First-principles data

DFT-PBEsol predicts that tetragonal Na4BN2Cl [P4/mmm, No. 123] has a density of 1.333 g/cm³, a mean distance to the nearest neighbour of 2.066 Å, a lattice constant a of 4.792 Å and a mean distance from the Na site to its 2 nearest neighbours of 2.402 Å. DFT-PBEsol predicts that LuTaO4 [I-4m2] has a density of 8.320 g/cm³, a mean distance to the nearest neighbour of 2.002 Å, a lattice constant a of 3.968 Å, a lattice constant c of 10.64 Å and a mean distance from the Lu site to its 6 nearest neighbours of 2.187 Å. In the lab, LuTaO4 (phase not stated) shows a density of 9.75 g/cm³. rev-vdW-DF2 gives monoclinic SnGeBi4S8 [C2/m, No. 12] a density of 6.081 g/cm³, a mean distance to the nearest neighbour of 2.748 Å, a lattice constant a of 25.14 Å, a lattice constant b of 4.016 Å, a lattice constant c of 6.976 Å and a β of the conventional cell of 95.42 °. DFT-PBE gives rhombohedral BaGeO3 [R32, No. 155] a density of 5.881 g/cm³, a mean distance to the nearest neighbour of 2.089 Å and a lattice constant c of 13.68 Å. In the lab, BaGeO3 (hexagonal) shows a density of 4.73 g/cm³.